DFT results

With PBEsol, we obtain for a neutral Se vacancy in a sheet of TaSSe (36-atom cell, from the pure elements) (remark: doubtful) a defect formation energy of 1.63 eV.

With mBEEF, we obtain for a neutral Hf vacancy in Hf4CuS8 in I-4m2 (26-atom cell, from the pure elements) (remark: doubtful: it includes the strain energy of another functional's geometry) a defect formation energy of 5.90 eV.

Calculations on a La_{i}^0 center in PdLa2As2 in P6_3/mmc (30-atom host supercell, chemical potentials taken from the elemental phases) with r²SCAN+SOC (remark: doubtful: it includes the strain energy of another functional's geometry) yield a defect formation energy of 2.13 eV.

With HSE06, we obtain for a Bi_{i}^0 center in Bi3Y4 in I-43d (Y-rich limit, 28-atom supercell) (remark: doubtful: it includes the strain energy of another functional's geometry) a defect formation energy of 4.99 eV.